DFT results

GaN (P63mc), wurtzite structure, in biaxial tension in (10-10), equal strains in the plane, free along its normal / DFT-r2SCAN (remark: past the first instability in r2SCAN) / separation of the gallium–nitrogen neighbours most extended by the load when biaxially strained by 14% 2.257 Å / separation of the gallium–nitrogen neighbours most extended by the load when biaxially strained by 16% 2.350 Å / separation of the gallium–nitrogen neighbours most extended by the load when biaxially strained by 18% 2.460 Å / separation of the gallium–nitrogen neighbours most extended by the load when biaxially strained by 20% 2.625 Å